At the r²SCAN level, Mg₂Ir₂Sn (space group Immm, No. 71) shows a size of the Ir NMR quadrupolar coupling C_Q of 482 MHz and a highest NQR transition frequency for Ir of 244 MHz. At the r²SCAN level, CeCdSn₂ (space group P4/mmm, No. 123) shows an energy of the lowest-lying plasmon of 12.90 eV. At the r²SCAN level, Sr₃Mg₂ (space group R3̄c, No. 167) shows a cohesive energy per atom of 1.75 eV/atom, a Fermi-level density of states of 0.75 per eV per atom, a Sommerfeld parameter γ from the bare DOS at E_F of 8.90 mJ/(mol K²) and a D_calc of 2.50 g/cm³. At the r2SCAN + spin-orbit coupling level, Rb2CeMnO4 (space group P2/m) shows a magnetocrystalline anisotropy constant of 0.029 MJ/m³ and an E_MCA of 0.024 meV per magnetic atom.